* Cd2 Hg1 S2 Se1 (space group Imm2), As_Se center, site fraction 1/5: GGA-PBEsol (remark: doubtful: the moment doesn't fit the electron count, so bands are partly filled on this k-mesh) net spin moment of the cell 0.832 μB, largest spin moment on one atom 0.154 μB
* TiPd3 (space group I4/mmm), neutral Ti vacancy, 32-atom cell: GGA-PBEsol density of states within about 0.4 eV of the Fermi level 0.764 states/eV per atom
* La4As2TeS (space group Imma), (110) surface, 6.1 Å film: HSE density of states within about 0.2 eV of the Fermi level 0.427 states/eV per atom
* Sr4Mg3Ag intermetallic (space group P4/mmm), (110) surface plane, 8.6 Å slab: DFT-LDA (remark: doubtful: it includes the strain energy of another functional's geometry) surface energy 0.7 J/m2
* As1 Ca1 P1 Pd2 (space group I4mm): r²SCAN+SOC density of states within about 0.4 eV of the Fermi level 0.388 states/eV per atom
* CsRbTeF6 (space group P3), neutral F vacancy (4-fold site), 27-atom cell: r²SCAN calculated gap between filled and empty levels 1.473 eV
* rock-salt magnesium selenide (space group Fm-3m), Cr_Mg center, site fraction 1/16: GGA-PBEsol calculated widest gap near the Fermi level 1.061 eV, calculated gap between filled and empty levels 0.000 eV [observed: undoped MgSe (zinc blende, F-43m): band gap 4.05 eV (300 K)]
* Pd7SnP2 (space group Fmmm), Au substituting for Pd (12-fold site), 1 in 21: r²SCAN density of states within about 0.4 eV of the Fermi level 0.431 states/eV per atom
* Ti3Pt2NiSi3 (titanium platinum nickel silicide) (space group Imm2): SevenNet-l3i5+D3(BJ) (machine-learned potential) formation energy -0.9 eV/atom
* MnAu6Ag2 intermetallic (space group C2/m), (100) surface plane, 8.6 Å slab: HSE (remark: doubtful) spin polarisation near the Fermi level -0.99 %
* InSn3 (space group I4/mmm), (100) surface, 7.0 Å film: GGA-PBEsol surface energy 0.5 J/m2
* Ti3TaWC5 (titanium tantalum tungsten carbide) (space group R3m), neutral Ta_Ti center (site 3 of 3), supercell of 40 atoms: GGA-PBEsol density of states within about 0.4 eV of the Fermi level 0.286 states/eV per atom
* Y3Co2Sn3 intermetallic (space group C2/m): GGA-PBEsol lowest optical phonon at the zone centre (negative if imaginary) 63.62 cm⁻¹
* CsHg2GaTe4 (cesium mercury gallium telluride) (space group I222), (001) surface plane, 14.1 Å slab: HSEsol ionization potential 5.8 eV
* Au8Al3 intermetallic (space group R-3c), Si_Al center (site 3 of 3), site fraction 1/12: r²SCAN+SOC density of states within about 0.4 eV of the Fermi level 0.199 states/eV per atom
* FePt2Ni intermetallic (space group P4/mmm), Co_Ni center, site fraction 1/8: r²SCAN density of states within about 0.4 eV of the Fermi level 0.602 states/eV per atom, spin polarisation near the Fermi level -54.38 %, net spin moment of the cell 42.05 μB, largest spin moment on one atom 3.490 μB
* RhIr3 intermetallic (space group Fmmm): GGA-PBEsol density of states within about 0.4 eV of the Fermi level 1.015 states/eV per atom, shear modulus (Hill average) 231.4 GPa, Young's modulus (Hill average) 573.8 GPa, Poisson's ratio (Hill average) 0.239, longitudinal speed of sound in a polycrystal 5.769 km/s, transverse speed of sound in a polycrystal 3.376 km/s
* SrCrMn2F8 (strontium chromium manganese fluoride) (space group Cmmm): HSEsol (remark: not the ground state) largest spin moment on one atom 4.447 μB
* C2 Ge3 Si4 Sn1 (space group Cm): GGA-PBEsol density of states within about 0.4 eV of the Fermi level 0.162 states/eV per atom
* Pt7Ag5 (space group Cm): r²SCAN lattice constant a 9.327 Å, lattice constant b 8.357 Å, lattice constant c 14.94 Å
* BeHgS2 (beryllium mercury sulfide) (space group P-4m2), B_Be center, site fraction 1/8: r²SCAN+SOC (remark: doubtful: it includes the strain energy of another functional's geometry) substitution energy 3.5 eV
* LaScTl2Se4 (space group P2/m): r²SCAN lattice constant a 7.272 Å, lattice constant b 4.191 Å, lattice constant c 8.060 Å
* Cu7In (space group Fm-3m), Li substituting for Cu (next to 10 Cu and 2 In), 1 in 28: HSE (remark: doubtful: it includes the strain energy of another functional's geometry) substitution energy -0.3 eV
* YSb7 (space group Pm), far pair: r²SCAN shortest distance between the two Y atoms 4.349 Å
* Mg1 S3 Te2 Zn4 (space group Cm), neutral Cu_i center, 30-site supercell, all Δμ = 0 relative to the elemental phases: r²SCAN+D3(BJ)-ATM formation energy 2.0 eV
* Ir2RhGa6 intermetallic (space group P-3m1), neutral Ga_Rh center, supercell of 36 atoms: r²SCAN density of states within about 0.4 eV of the Fermi level 0.407 states/eV per atom
* La8 P3 Sb1 Te4 (space group R-3m), Se_P center, site fraction 1/6: v2-sregTM density of states within about 0.4 eV of the Fermi level 0.447 states/eV per atom
* Cu2SnCl6 (copper tin chloride) (space group R3), I_Cl center (site 2 of 2), site fraction 1/24: r²SCAN+D3(BJ) lattice constant a 6.400 Å, lattice constant c 17.85 Å, mean distance from the doped site to its nearest neighbour 2.490 Å, change in volume per atom 2.746 %
* La2AlSi (space group Amm2), neutral La vacancy (next to 3 Al and 4 Si), 48-atom cell: MS1 density of states within about 0.4 eV of the Fermi level 0.760 states/eV per atom
* (100) F1 La1 O3 Se1 surface (space group P-1), 9.2 Å slab: r²SCAN electron affinity 2.4 eV
* O15 Sb3 Sr5 Ta1 (space group P3m1): MACE-MPA-0 (machine-learned potential) highest zone-centre vibration of the computed cell 788.9 cm⁻¹
* Rb2Te5 (rubidium telluride) (space group C2/m): HSE shortest distance between two atoms 2.767 Å